MoO2Cl2* → MoOCl2* + O* on the Mo/N-terminated β-Mo2N(001) surface / harmonic transition-state theory on RPBE//rev-vdW-DF2 (remark: it probably has a faster way to split) / lg(k_fwd/s⁻¹) at 200 °C: -4.0 / lg(k_fwd/s⁻¹) at 300 °C: -0.9 / lg(k_fwd/s⁻¹) at 400 °C: 1.2 / log10 of the reverse reaction rate per site in s⁻¹ at unit coverages and 300 °C: 8.5 / log10 of the reactive uptake coefficient per gas-surface collision at T = 300 °C: 0.0
gas-phase reaction BMe2(NSi2H6) → BMe2 + NSi2H6, NSi2H6: disilylamido / a collision-limit estimate on ωB97M-V//PBE0-D3(BJ) (remark: not checked against measurements) / upper-bound log10 k(p→∞) at 200 °C, with k in s⁻¹: -42.0 / upper-bound log10 k(p→∞) at 300 °C, with k in s⁻¹: -31.1 / upper-bound log10 k(p→∞) at 400 °C, with k in s⁻¹: -23.5
the 180° domain wall on (010) in polar orthorhombic (Pca21) Zr0.929Ti0.071O2, with the tetragonal pattern reversed and the polar layers in register, which is locally Pbca, one random arrangement of 168 sites / r2SCAN+rVV10 (remark: not checked against measurements) / DW energy: -14 mJ/m² / mean barrier for the wall to move one step, held flat (with oxygen crossing the cation plane): 190 mJ/m²
reaction of the SiO2 model cluster Si(OSiH3)F2-OSiH3 with OH⁻ and N(CH3)4⁺ in water that breaks the Si–O bond, microsolvated by 3 additional H2O, c(preassociated etchant) = 1 mol/L, associative path / LC-ωPBE-D3(BJ)/SMD//B3LYP-D4 (remark: this method missed its lab check) / G(reactant complex) − G(separated reactants) at 25 °C: 28.5 kJ/mol / Gibbs free energy of the first transition state (Si-O bond formation and H transfer) relative to the separated reactants at 25 °C: 36.7 kJ/mol / free energy ΔG of the reaction intermediate referenced to infinitely separated reactants (adduct, 25 °C): -56.0 kJ/mol / Gibbs energy at 25 °C of the second transition state, where the silicon–oxygen bond breaks, referenced to infinitely separated reactants: 11.5 kJ/mol / Gibbs energy ΔG of the post-reactive complex relative to the reactants at infinite separation (25 °C): -48.0 kJ/mol
low-density a-InGaZnO4 (ρ = 5.53 g/cm³), O atom (neighbours Ga at 1.83 Å (which has 4 O), Zn at 1.96 Å (4 O), In at 2.06 Å (5 O)), pristine structure from quench run 4 / LAK ΔSCF on r2SCAN geometries (remark: not checked against measurements; a learned potential made the glass) / ΔE_B(O 1s) with respect to the pristine-film O average: -0.26 eV
polar o-HfO2 co-doped on the cation sublattice with Al (3.12%) and Ta (3.12%), stress-free, single Hf30AlTaO64 special quasirandom structure, collective polarization reversal through the Pbcm intermediate with oxygen crossing the cation planes / DFT-LDA (remark: not checked against measurements) / ΔE_sw (switching barrier): 158.4 meV per formula unit / ΔE between final and initial polarization states, E_final − E_initial, with dopants kept on their original sites: -1.5 meV per formula unit / ½ΔP on switching, c-axis component: 69.7 μC/cm²
partially Cl-substituted Si(110):H (one H per top Si atom, 9.6 H nm⁻² exchanged for Cl), reaction H(surface) + HCl(g) → Cl(surface) + H2(g), simulation cell with a 1.25 nm² cross-section parallel to the surface / rev-vdW-DF2//r2SCAN+rVV10 (remark: r2SCAN+rVV10 missed its lab check on metals) / coverage-averaged reaction energy, 0 → this coverage: -0.61 eV / mean reaction energy between 7.2 nm⁻² and this coverage: -0.32 eV
SiBrCl adsorbed on Si-terminated NbSi2(10-12) / RPBE//rev-vdW-DF2 (remark: the same calculation in rev-vdW-DF2 missed its lab check) / ΔE_f [HCl(g)/SiH4(g)/HBr(g)/H2(g) reference]: -1.39 eV
monoclinic HfO2(-111) ALD starting surface with 2.3 terminal hydroxyls and 2.3 bridging hydroxyls (OH) per nm², reaction O-H* + SiMe3Cl → O-SiMe3* + HCl (first ligand exchange), cell cross-section 1.31 nm² parallel to the surface / RPBE//r2SCAN+rVV10 (remark: not checked against measurements) / precursor-state adsorption energy before reaction (negative = bound): 0.31 eV / reaction energy with both reactants and products at infinite separation: 0.39 eV / E(adsorbed products) − E(separated reactants), before desorption: 0.40 eV / energy required to desorb the gaseous product: -0.01 eV
interstitial O in amorphous In-Zn-O with an In/Zn atomic ratio of 1/1, at a site where it rests at charge 0 as a peroxide ion, with O bonded to Zn at 2.08 Å, In at 2.18 Å, and O bonded to Zn at 1.96 Å, In at 2.19 Å, Zn at 2.36 Å, Fermi level at the conduction band minimum, against ½O2 / hybrid DFT (HSE06) (remark: a learned potential made the glass; not checked against measurements, and a related check on crystals missed; one site in one model) / ΔE_f (charge 0): 1.01 eV / ΔE_f (charge -2): -0.32 eV
polar orthorhombic (Pca21) HfO2 with Sr on 6.25% of the cation sites and compensating vacancies on 3.12% of the O sites, with the dopants filling adjacent cation planes in turn, normal to the polar phase's b axis, stress-free, Hf30Sr2O62 cell / DFT-LDA (remark: not checked against measurements) / bulk modulus (Voigt–Reuss–Hill average): 214 GPa / isotropic aggregate shear modulus, (G_V + G_R)/2: 104 GPa
Cu2O(100) with 5.6 bridging OH per nm² (a model of copper's native oxide), bis(dimethylamino)dimethylsilane adsorbed, 1.43 nm² cell / r2SCAN+rVV10 / minimum N(molecule)–H(surface) distance: 1.83 Å / net Bader charge on the adsorbed molecule: 0.06 e